formula & system & functional & remark & result \\
\hline
MoN(10-10) contact to t-ZrO2(001) & - & r2SCAN+rVV10 with HSE06 band edges & this method failed a lab check: a barrier's change between two metals on one substrate & n-type SBH 1.38 eV; p-type SBH 4.31 eV \\
Pt3Ga on SiGe(110) & - & r2SCAN with HSE06 band edges & this method failed its lab check & n-type SBH 0.86 eV; p-type SBH 0.17 eV \\
NiSi0.5Ge0.5(10-1)/Si0.5Ge0.5(111) interface with interstitial O & 1.88×10¹⁴ cm⁻² & r²SCAN & another sort of site lies lower; an idealized interface; this method failed its lab check & barrier height for electrons (Φ_B,n) 0.34 eV; hole barrier height 0.26 eV \\
amorphous Si0.8Al0.2N1.27 on 4H-SiC & - & r2SCAN with hybrid band edges & a learned potential made the glass; this method failed a lab check: barrier for electrons & conduction band offset E_c(Si0.8Al0.2N1.27) − E_c(4H-SiC) 1.177 eV \\
TaTe4(110) contact to Mg2Sn(110) & - & r2SCAN+rVV10 with HSE06 band edges & this method failed a lab check: a barrier's change between two metals on one substrate & n-type SBH 0.28 eV; p-type SBH -0.24 eV \\
Fm-3m PrH2(110) on Cmcm Sr2Ta2O7(010) & - & r2SCAN+rVV10 with HSE06 band edges & this method failed a lab check: a barrier's change between two metals on one substrate; 4f levels left out & n-type SBH 0.11 eV; p-type SBH 4.25 eV \\
Sc3Si5 on CdZnTe2(001) & - & r2SCAN with HSE06 band edges & this method failed a lab check: a barrier's change between two contacts on one III–V crystal; this method failed a lab check: a barrier's change between two nitrides or other such compounds on Si or Ge & n-type SBH 0.17 eV; p-type SBH 1.31 eV \\
V5Si3(110) contact to TbVO4(100) & - & r2SCAN+rVV10 with HSE06 band edges & this method failed a lab check: a barrier's change between two metals on one substrate; 4f levels left out & n-type SBH 0.40 eV; p-type SBH 4.05 eV \\
Ta5Si3/Si(100) metal-semiconductor junction & - & r2SCAN with HSE06 band edges & this method failed its lab check & n-type SBH 0.47 eV; p-type SBH 0.65 eV \\
NbSi2(10-10) contact to LaRhO3(001) & - & r2SCAN+rVV10 with HSE06 band edges & this method failed a lab check: a barrier's change between two metals on one substrate & n-type SBH 0.72 eV; p-type SBH 1.43 eV \\
Ni3Ge on Si(001) & - & r2SCAN with HSE06 band edges & - & n-type SBH 0.47 eV; p-type SBH 0.65 eV \\
SrPd5(10-10) contact to CaZrO3(010) & - & r2SCAN+rVV10 with HSE06 band edges & this method failed a lab check: a barrier's change between two metals on one substrate & n-type SBH 1.71 eV; p-type SBH 3.92 eV \\
Nb3Sn(110) contact to TaRuSb(110) & - & r2SCAN+rVV10 with HSE06 band edges & this method failed a lab check: a barrier's change between two metals on one substrate & n-type SBH 0.60 eV; p-type SBH 0.65 eV \\
ZrB12(110) contact to GaSb(110) & - & r2SCAN+rVV10 with HSE06 band edges & this method failed a lab check: a barrier's change between two metals on one substrate & n-type SBH 0.19 eV; p-type SBH 0.43 eV \\
monolayer WSSe (Se side down) on HfTe2 & - & r2SCAN+rVV10 with HSE06 band edges & this method failed a lab check: a barrier's change between two contacts, against spectra & n-type SBH 1.523 eV; p-type SBH 0.407 eV \\
monolayer WSSe (Se side down) on Mg(0001) & - & r2SCAN+rVV10 with HSE06 band edges & this method failed a lab check: a barrier's change between two contacts, against spectra & n-type SBH 0.642 eV; p-type SBH 1.288 eV \\